Computed values

crystal  system  functional  remark  result
RuCp2 adsorbed on amorphous SiO2 with 4.1 Si-CH3 per nm²  coverage 0.69 per nm², intact  HSE06-D3//r2SCAN+rVV10  not checked against measurements; one small patch, and a learned potential made the glass  ΔE_ads (negative means binding) -0.59 eV
CO adsorbed on Ru(0001) precovered with 7.9 O per nm²  1.02 nm² cell  rev-vdW-DF2  this method missed its lab check on clean surfaces  binding energy to the surface (negative if bound) -1.65 eV; ΔΔE_ads vs. clean surface (positive = weaker binding) 0.38 eV